We ran DD-r2SCANH with spin-orbit coupling on La$_2$Ti$_2$O$_7$ (space group #12) and found that its calculated band gap E$_g$ is 6.92 eV. Experiment gives La2Ti2O7 (P21) an optical gap of 4.0 eV.
When ZnAl$_3$ (space group #221) is calculated with r2SCAN meta-GGA, the volume is 15.7 Å³/atom.
When MgCdTeSe (space group #160) is calculated with AMSET without the carriers' screening of phonons (r2SCAN's bands fitted to HSE06's, with spin-orbit coupling), the relative contribution of polar optical phonons to electron scattering in the pure crystal at 600 K is 97 %, the thermoelectric power factor (PF) anisotropy ratio, best/worst axis, with electron doping optimised for the best axis (AMSET, T = 600 K) is 1.1, the n-type PF_max at 600 K (AMSET, best axis) is 4.1 μW/(cm K²), the AMSET n-type conductivity at 600 K for n = 10¹⁹ cm⁻³ is 117 S/cm and the electron mobility at n = 10¹⁹ cm⁻³ and 600 K (AMSET) is 73 cm²/Vs.
We ran r2SCAN meta-GGA on the (100) Th$_3$OsTe$_2$ surface (space group #62) and found that its work function Φ is 3.24 eV.
We ran r2SCANh, of the electrons alone, at long wavelengths on LaMoO$_4$ (space group #14) and found that its index of refraction is 2.344 and its birefringence δ is 0.324.
When Sr4Pd5PtP6 (space group Immm) is calculated with the bands' velocities (r2SCAN, with PBEsol's spin-orbit correction), the Drude plasma frequency calculated with r2SCAN is 2.84 eV.
We ran r2SCAN+rVV10 on SnTe (space group #62) and found that its lattice contribution to the thermal conductivity along a at 300 K (Boltzmann transport, r2SCAN functional) is 0.68 W/(m K), its r2SCAN lattice thermal conductivity κ$_L$ in the b direction at 300 K from the phonon Boltzmann equation is 2.11 W/(m K), its lattice contribution to the c-axis thermal conductivity at 300 K from Boltzmann transport theory at the r2SCAN level is 1.33 W/(m K), its thermal-conductivity-weighted median phonon mean free path at 300 K from r2SCAN BTE calculations is 9.8 nm, its isotope-pure κ$_{ph}$ at T = 300 K, averaged over directions (BTE, r2SCAN) is 1.40 W/(m K) and its four-phonon contribution to the total scattering rate of heat-carrying phonons at 300 K (BTE, r2SCAN) is 24.0 %. As measured, SnTe (Fm-3m) has a thermal conductivity of 9.1 W/(m K) (300 K).
We ran r2SCAN meta-GGA on MAX-phase Hf$_2$SnN and found that its calculated band gap E$_g$ is 0.00 eV.
When Ag$_2$GeO$_3$ (space group #19) is calculated with AMSET without the carriers' screening of phonons (r2SCAN's bands fitted to HSE06's, with spin-orbit coupling), the electron mobility at 600 K (AMSET) is 22 cm²/Vs, the peak n-type thermoelectric power factor S²σ at 600 K from AMSET is 3.3 μW/(cm K²), the AMSET-predicted Seebeck coefficient α at 600 K for 10¹⁹ cm⁻³ electron doping is -266 uV/K, the ZT at optimal n-type doping (T = 600 K, assumed κ$_L$) is 0.17, the electron mobility μ$_e$ at 600 K along the second-highest-mobility axis (AMSET) is 22 cm²/Vs and the polar optical phonon scattering rate of electrons in the pure crystal at 600 K is 192.4 per ps.
We ran r2SCAN+rVV10 on rhombohedral perovskite LaAlO$_3$ and found that its enthalpy of formation is -3.69 eV atom⁻¹. As measured, LaAlO3 (R-3c) has a formation enthalpy of -3588 kJ/mol for La2Al2O6 (298 K).
When the (11$\bar{2}$0) RbIO$_3$ surface (space group #160) is calculated with r2SCAN+rVV10, the E$_{vac}$ − E$_{VBM}$ is 6.33 eV.
We ran r2SCAN meta-GGA on MnTb2C4 (space group Ibam, #72) and found that its shear modulus G is 57 GPa and its modulus of elasticity in tension is 149 GPa.